Computed values

Compound; Symmetry; System; Theory; Average surface energy of the two slab faces [J/m^2]; Mean tensile surface stress averaged over in-plane directions [N/m]
hexagonal OSc3; P6_3/mcm; (11-21) facet, O-terminated, with Sc beneath and, on the other side, Sc-terminated, with 2 Sc beneath; r2SCAN meta-GGA; 1.31; 0.6
tetragonal Hg4SSeTe2; I-42m; (1 1 0) facet, Hg2Te2-terminated, with Hg2SeS beneath and, on the other side, Hg2SeS-terminated, with Hg2Te2 beneath; r2SCAN+rVV10; 0.27; 0.3
eta-Al2NNiTi3; -; (1 1 1) facet, terminated by 3 Al, with 3 Ti beneath and, on the other side, terminated by 3 Ti, with NiN3 beneath; r2SCAN meta-GGA; 2.22; 2.6
orthorhombic MnPd7; Cmmm; (0 1 0) facet, terminated by 2 Pd, with 2 Pd and 2 Pd beneath and, on the other side, MnPd-terminated, with 2 Pd beneath; r2SCAN meta-GGA; 1.82; 1.4
orthorhombic CN4Ti5; Immm; (0 1 1) facet, Ti-terminated, with C beneath and, on the other side, N-terminated, with Ti, N, Ti, N, Ti and N beneath; r2SCAN meta-GGA; 2.24; 1.8
tetragonal Al2LaZn2; I4/mmm; (0 0 1) facet, La-terminated, with Zn beneath and, on the other side, Zn-terminated, with 2 Al beneath; r2SCAN meta-GGA; 1.46; 0.5
monoclinic Ag2In2Se3Te; C2; (1 1 0) facet, Ag-terminated, with Se beneath and, on the other side, Se-terminated, with In beneath; r2SCAN+rVV10; 0.46; 0.0
tetragonal Ca2Ge3MgRh4; P-4m2; (0 0 1) facet, terminated by half a plane of Ca, with Ge beneath and, on the other side, terminated by half a plane of Ca, with Rh beneath; r2SCAN meta-GGA; 1.33; 1.1
rhombohedral NOZr6; R-3; (0001) facet, O-terminated, with 3 Zr beneath and, on the other side, terminated by 3 Zr, with N beneath; r2SCAN meta-GGA; 1.86; 1.0
tetragonal In3MgSr; I-4m2; (0 0 1) facet, Sr-terminated, with In beneath and, on the other side, In-terminated, with MgIn beneath; r2SCAN meta-GGA; 0.83; 0.3
tetragonal Al2CoMn; P4/mmm; (0 0 1) facet, Mn-terminated, with Al beneath and, on the other side, Al-terminated, with Co beneath; r2SCAN meta-GGA; 1.87; -0.9
tetragonal BaPtSn3; I4mm; (0 0 1) facet, Ba-terminated, with Sn beneath and, on the other side, Pt-terminated, with 2 Sn beneath; r2SCAN meta-GGA; 0.83; -0.7
FeRh2S4; Fd-3m; (110) surface, ending in FeRhS2 over S and, on the other side, ending in S over Rh; r2SCAN meta-GGA; 1.09; 0.3
monoclinic Ca2Fe7O11; C2/m; (0 0 1) facet, O-terminated, with Fe beneath and, on the other side, CaO-terminated, with O and Fe beneath; r2SCAN meta-GGA; 1.27; -0.5
hexagonal Mn3Sn; P6_3/mmc; (10-10) facet, MnSn-terminated, with 2 Mn beneath; r2SCAN meta-GGA; 1.04; 0.7
tetragonal Al8Cu4U; I4/mmm; (1 0 0) facet, Al-terminated, with Al and 4 Cu beneath and, on the other side, UAl4-terminated, with Al beneath; r2SCAN meta-GGA; 1.21; 1.9